Computed values

[HSE06] gallium monophosphide (GaP), Te_P-Vac_Ga complex, charge -1, spin 1/2, about Cs symmetry, nucleus: P with 4 Ga at 2.36 to 2.38 Å, 3.79 Å from the atom with the most spin (remark: the isotropic part lacks core polarization): isotropic ³¹P hyperfine coupling a = 41.9 MHz, axial ³¹P hyperfine coupling b (A∥ = a + 2b) = 15.6 MHz